r2SCAN meta-GGA run on Pb4CdS3Se2 [R3m] finished: minimum optical phonon frequency ω_min at the Γ point (imaginary modes negative) = 31.64 cm^-1
BEEF-vdW run on W3Pt [P2/m] finished: volume per atom = 16.1 Å3/atom
GGA-PBEsol run on LiClF2 [P63/mmc] (remark: doubtful: the cell is unstable against strain in DFT) finished: second-order elastic constant C11 = 52.83 GPa, second-order elastic constant C12 = 21.09 GPa, second-order elastic constant C13 = 25.74 GPa, second-order elastic constant C33 = 152.4 GPa, second-order elastic constant C44 = -9.89 GPa
HSE06 hybrid DFT run on Na3BrF2 [P-3m1] finished: volume per atom = 16.8 Å3/atom
r2SCAN+D3(BJ) run on Hf4VS6Se4 [P3m1] finished: calculated density = 6.238 g/cm3, mean nearest-neighbor separation = 2.542 Å, lattice constant a = 3.627 Å, length of lattice vector c = 29.75 Å, average distance from the V site to its 6 nearest neighbors = 2.494 Å
GGA-PBEsol run on stannite-type Cu2ZnGeTe4, +0.75% axial strain in the [100] direction (remark: without LO-TO splitting) finished: highest Γ-point phonon frequency = 220 cm^-1
HSE06 hybrid DFT run on Hg2Mg2S3Se [Pmm2] finished: minimum optical phonon frequency ω_min at the Γ point (imaginary modes negative) = 27.95 cm^-1
GGA-PBEsol run on W2Al [P-3m1] finished: N(E) within ~0.2 eV of EF = 0.512 states/eV per atom, Fermi velocity averaged over the Fermi surface = 5.864 10⁵ m/s, modulus of rigidity (Hill average) = 99.67 GPa, VRH-averaged elastic modulus E = 263.2 GPa, second-order elastic constant C11 = 415.8 GPa, second-order elastic constant C12 = 199.2 GPa